First-principles data

Within HISS, an O vacancy with Mg in place of Hf beside it near the interface of amorphous HfO2 on amorphous In2O3 (0.6 angstroms inside the In₂O₃ (amorphous) from interface 1) (remark: one site in one model; one charge is only metastable; the glass itself may hold the carrier; a nearby site is lower; a lower state of another sort isn't counted; the same calculation in HSE06 missed its lab check) is found to have a transition level above valence band of amorphous In2O3 (0/-2) of 3.42 eV.